Computed values

Within DFT (PBEsol), NaAu₂N (P4/mmm, no. 123) (lattice fixed to that of AgAu₂N) is found to have an average nearest-neighbor distance of 2.111 Å and an average nearest-neighbor distance at the 2-coordinate Na site of 2.166 Å.
CoFe (Cmm2, no. 35) (biaxially strained by +4.5% in the (010) plane, cell otherwise fixed) was studied in MACE-MPA-0 (machine-learned potential), where its elastic strain energy equals 62.59 meV/atom and its average in-plane stress (σxx + σyy)/2 (tensile > 0) equals 17.14 GPa.